{"compound": "elemental silicon (Si)", "system": "Se-vacancy complex (Se_Si–V_Si), N↑ − N↓ equivalent to 2 μB at q = 0 and 1 μB at q = -1", "method": "DD-r2SCAN", "remark": "the spin is unsure; such values missed their lab check", "relaxation energy in charge state 0, from the equilibrium geometry of charge state -1 [eV]": 0.19, "Huang-Rhys parameter for charge state 0, from the relaxed geometry of charge state -1": 10, "ħΩ (charge 0, 0/-1 configuration coordinate) [meV]": 19, "relaxation energy in charge state -1, from the equilibrium geometry of charge state 0 [eV]": 0.16, "Huang-Rhys parameter for charge state -1, from the relaxed geometry of charge state 0": 8.9, "ħΩ (charge -1, 0/-1 configuration coordinate) [meV]": 17}
{"compound": "a-SiO₂ with OH coverage of 4.1 nm⁻²", "system": "O atom (in Cl2MoO; bonded to Mo) of the adsorbed product of the step O-H* + O-MoOCl3* → (O)2MoOCl2* + HCl (earlier: MoOCl4 binds at O-H and loses Cl as HCl), surface coverage 0.69 nm⁻²", "method": "r2SCAN+rVV10", "remark": "one small patch, and a learned potential made the glass; the surface is metastable, as it has a lower form; the product may have lower forms", "bond length d(O-Mo) [angstrom]": 1.66, "Δz above the uppermost heavy atom of the adsorbate-free surface [angstrom]": 1.7}
{"compound": "underdense amorphous InGaZnO₄ of density 5.24 g/cm³", "system": "O atom (bonded to 1 In and 2 Zn; 3.20 Å from the defect) at an O vacancy holding one H (charge -1; as H on metal; the missing O was bonded to 2 In and 2 Zn; nearest metals Zn at 2.1 Å, In at 2.2 Å, In at 2.3 Å, Zn at 2.3 Å and Ga at 3.4 Å)", "method": "r2SCAN", "remark": "not checked against measurements; a learned potential made the glass; it may ionize in a larger cell; metals trap two of the electrons, and in HSE06 such forms are almost never as stable as charge +1; without the cell's charged background, about 0.2 eV higher per unit of positive charge; with the core hole its sign may differ", "O 1s binding energy shift in the initial-state approximation, relative to the O mean in the pristine film [eV]": -0.62, "initial-state ΔBE(O 1s) vs. the same atom without the defect [eV]": 0.13}
{"compound": "Mo vacancy in a stack of amorphous Al2O3 between Mo(110) electrodes", "system": "electrode side of interface 1, 4.4 Å from the interface, 14 Mo neighbours, 8.9×10¹³ /cm²", "method": "HSE06", "remark": "one site in one model; only its sign was checked against measurements", "shift in electron barrier height (positive if the EWF increases) [eV]": 0.06}
{"compound": "bare Mo(110) as against amorphous SiO₂ with 4.1 × 10¹⁴ OH/cm²", "system": "initial uptake of bis(ethylbenzene)molybdenum after the inhibitor acetylacetone (enol) (100 Pa; a full layer wherever it stays), precursor pressure of 10 Pa", "method": "transition-state theory on r2SCAN+rVV10 (no better than guessing on published processes)", "remark": "this method missed its lab check on sticking probabilities; first steps on ideal surfaces, not a film's selectivity; one patch of a glass that a learned potential made; the limits are for a further step that takes 1 s or no time; the slab has a lower form; this approach missed its lab check on selectivity; uptake on Mo(110) is rough; uptake on SiO2 is rough", "log10 uptake-rate ratio, Mo(110) over SiO₂, at 150 °C (lower bound)": -16.0, "log10 uptake-rate ratio, Mo(110) over SiO₂, at 250 °C (lower bound)": -12.3, "log10 uptake-rate ratio, Mo(110) over SiO₂, at 350 °C (lower bound)": -9.8, "upper estimate of log10 of the uptake rate on Mo(110) relative to SiO₂ at 150 °C": -14.5, "upper estimate of log10 of the uptake rate on Mo(110) relative to SiO₂ at 250 °C": -8.5, "upper estimate of log10 of the uptake rate on Mo(110) relative to SiO₂ at 350 °C": -4.4}
{"compound": "amorphous In-Zn oxide (In:Zn = 2:1)", "system": "O atom (bonded to 3 In and 1 Zn; 3.71 Å from the defect) at interstitial H (charge +1; as a hydroxyl; nearest metals In at 2.6 Å, Zn at 2.6 Å, In at 2.7 Å, In at 3.1 Å and In at 3.2 Å)", "method": "r2SCAN", "remark": "not checked against measurements; a learned potential made the glass; includes a lasting rearrangement of the glass; without the cell's charged background, about 0.2 eV higher per unit of positive charge; with the core hole its sign may differ", "O 1s binding energy shift in the initial-state approximation, relative to the O mean in the pristine film [eV]": -0.05, "initial-state ΔBE(O 1s) vs. the same atom without the defect [eV]": 0.17}
{"compound": "4H-SiC", "space_group": "P63mc", "system": "vanadium (V, which isn't a vacancy) on Si's site, on the quasi-cubic site of Si, net spin 1 μB at charge 0 and 2 μB at charge -1", "method": "r2SCAN", "remark": "this method missed its lab check", "E(0/−) - E_VBM [eV]": 1.76, "E_CBM - E(0/−) [eV]": 0.85}
{"compound": "one lead atom on an unsupported 1H-TaS₂ monolayer with a pair of sulfur vacancies stacked directly above one another in the two faces", "method": "rev-vdW-DF2", "remark": "the same calculation in r2SCAN+rVV10 missed its lab check; a lower state that displaces an atom of the sheet isn't counted", "adsorption energy at the most stable site, relative to the isolated atom (positive = bound) [eV]": 3.96, "energy relative to bulk Pb at its deepest site [eV]": -0.81, "ΔE at the most stable site, relative to an adatom on the defect-free sheet [eV]": -0.17}
{"compound": "the reaction CH3CH2OH* → CH3CH2O* + H* on W(110)", "method": "r2SCAN+rVV10//rev-vdW-DF2", "remark": "not checked against measurements", "ΔrE for separately adsorbed species [eV]": -1.72}
{"compound": "monoclinic hafnium(IV) oxide", "space_group": "#14", "system": "Hg substitutional on Hf, N↑ − N↓ equivalent to 0 μB at q = +2 and 1 μB at q = +1", "method": "HSE06", "ΔQ (+2/+1) [amu^½ Å]": 3.54, "largest atomic displacement between the +2 and +1 charge states [angstrom]": 0.20}
{"compound": "magnesium monoxide (MgO)", "system": "Ni substitutional on Mg, charge state +2, free-carrier scattering neglected", "method": "HSE06 (partly with r2SCAN force constants) + T-matrix and Boltzmann transport", "remark": "the same calculation in r2SCAN missed its lab check on dopants that give free carriers; the defect's scattering is probably a little low", "lattice thermal conductivity at 300 K for a defect concentration of 1 × 10¹⁷ cm⁻³ [W/m-K]": 54.8, "300 K lattice thermal conductivity at a defect density of 1E18 cm-3 [W/m-K]": 54.7, "lattice thermal conductivity at 300 K for a defect concentration of 1 × 10¹⁹ cm⁻³ [W/m-K]": 53.4, "lattice thermal conductivity at 300 K for a defect concentration of 1 × 10²⁰ cm⁻³ [W/m-K]": 45.2, "lattice thermal conductivity at 300 K for a defect concentration of 1 × 10²¹ cm⁻³ [W/m-K]": 26.4}
{"compound": "single Ga impurity in organosilicate low-k glass (SiCOH) with one methyl group for each three Si", "system": "in charge state +1, mean value across supercells", "method": "r2SCAN", "remark": "the glass is a bond-switching model", "QTAIM charge of Ga at the start of migration [e]": 0.85, "M_tot at the migration IS [μ_B]": 0, "nearest-neighbour distance of Ga in the initial state of migration [angstrom]": 2.28, "initial-state strain energy of the glass matrix for migration [eV]": 0.45}
{"compound": "amorphous Ta2O5 with 4.7 OH per nm²", "system": "reaction O-H* + Ru(tmm)(CO)3 → O-Ru(CO)3(tmm·H)* (Ru(tmm)(CO)3 = tricarbonyl(trimethylenemethane)ruthenium) at a full inhibitor layer of (dimethylamino)trimethylsilane (bound by SiMe3(NMe2) + H* → SiC3H9* + C2H7N; 3.9 per nm²), 1.27 nm² cell, gas at 10 Pa", "method": "transition-state theory on rev-vdW-DF2//r2SCAN+rVV10", "remark": "not checked against measurements; a structure isn't fully relaxed; from a constrained structure, not a true saddle; one patch of a glass that a learned potential made; the final products' energy is unknown; the slab has a lower form; with estimated vibrations", "log10(r_net / s⁻¹) per site at 150 °C, competing reactions neglected": -69.9, "log10(r_net / s⁻¹) per site at 250 °C, competing reactions neglected": -56.6, "log10(r_net / s⁻¹) per site at 350 °C, competing reactions neglected": -47.7}
{"compound": "layered Ruddlesden-Popper perovskite Ca₂ZrO₄", "system": "Pbca phase, (001) film at a biaxial misfit strain of 0%", "method": "r2SCAN+rVV10", "remark": "not checked against measurements", "average Ca bond length [angstrom]": 2.350, "shortest bond distance involving calcium [angstrom]": 2.242, "ECN of Ca": 5.1, "largest deviation of Ca from its ideal lattice site [angstrom]": 0.34, "average Zr bond length [angstrom]": 2.103, "shortest bond distance involving zirconium [angstrom]": 2.086}
{"compound": "Σ13 (320)[001] symmetric tilt grain boundary in diamond-cubic Ge", "method": "HSE06", "remark": "not checked against measurements", "grain boundary energy per unit area [J/m2]": 0.536}
{"compound": "MoCp2 adsorbed on Si-terminated tetragonal MoSi2(112)", "method": "RPBE//rev-vdW-DF2", "remark": "the same calculation in rev-vdW-DF2 missed its lab check", "formation energy referenced to solid Mo and gas-phase CH₄ and H₂ [eV]": 13.03}
{"compound": "Si:Hf₀.₅Zr₀.₅O₂ in the antipolar Pbca phase, 6.25 cation% Si", "system": "epitaxially strained to the (111) plane of the polar phase at 0% biaxial strain, in its own lowest-energy orientation, single Hf₁₅Zr₁₅Si₂O₆₄ SQS", "method": "r2SCAN", "remark": "not checked against measurements", "energy referenced to the polar Pca21 film [meV per formula unit]": 30.1}
{"compound": "β-trisilicon tetranitride", "space_group": "#176", "system": "Fe in an interstitial position, q = +1, S = 3/2, n_def = 1×10²⁰ cm⁻³, without phonon–carrier scattering, orientational average", "method": "r2SCAN + T-matrix and Boltzmann transport", "remark": "this method missed its lab check on dopants that give free carriers; the defect's scattering is probably a little low; leaves out scattering by the defect's spin or reorientation; this method makes the pure crystal's conductivity far too high", "excess thermal resistivity at 300 K [m K/kW]": 2.0}
{"compound": "clean Ru(0001)", "system": "band of the Hf-Cl stretch of Cl bonded to Hf and Ru (2 modes per cell) at the reacting site after the step HfCl4 → HfCl3* + Cl*, cell area 1.0 nm²", "method": "PBEsol", "remark": "such values missed their lab check in r2SCAN+rVV10; the product may have lower forms", "harmonic vibrational frequency (intensity-weighted average) [cm⁻¹]": 309}
{"compound": "Cu", "space_group": "Fm-3m", "system": "under a constant hydrostatic pressure of 8 GPa", "method": "PBEsol", "a-axis length [angstrom]": 3.512, "experiment": "Cu (fcc, Fm-3m) at ambient pressure: a = 3.61 Å (298 K)"}
{"compound": "gas-phase dissociative electron attachment e⁻ + Bi(vinyl)3 → Bi(vinyl)2⁻ + C2H3", "method": "ωB97M-V//ωB97X-D3(BJ)", "remark": "not checked against measurements", "0 K thermochemical limit for the reaction [eV]": 1.16}
{"compound": "a-In–Ga–Zn–O with cation ratio In:Ga:Zn = 1:4:1", "system": "O atom (bonded to 2 In and 1 Ga; 2.98 Å from the defect) at interstitial H (charge -1; as H on metal; nearest metals Ga at 1.6 Å, Ga at 2.9 Å, Ga at 3.1 Å, In at 3.2 Å and In at 3.2 Å)", "method": "LAK on r2SCAN geometries", "remark": "such values missed their lab check; a learned potential made the glass; usually not the lowest form at this charge; includes a lasting rearrangement of the glass", "¹⁷O NMR quadrupolar coupling parameter C_Q [MHz]": -3.91}
{"compound": "r-TiO₂ (rutile phase)", "system": "(100) film at +3% biaxial strain, space group Pnn2, the ideal rutile cell's axes, single domain at 0 K and fixed strain", "method": "r2SCAN+rVV10 with PBEsol's Born charges and ε∞", "remark": "this method missed its lab check; the cell is polar, so this may be a frozen ferroelectric's response; undoped rutile TiO2 comes out much too soft", "⟨εs⟩": 172, "static dielectric constant εs normal to the film plane": 138, "static κ along the a axis": 138, "εb(0)": 249, "c-axis static κ": 128}
{"compound": "gas-phase reaction VFCl3 → VCl3 + F", "method": "a collision-limit estimate on ωB97M-V//PBE0-D3(BJ)", "remark": "not checked against measurements; unsure, as CCSD(T) disagrees", "upper-bound log10 k(p→∞) at 200 °C, with k in s⁻¹": -29.7, "upper-bound log10 k(p→∞) at 300 °C, with k in s⁻¹": -21.5, "upper-bound log10 k(p→∞) at 400 °C, with k in s⁻¹": -15.8}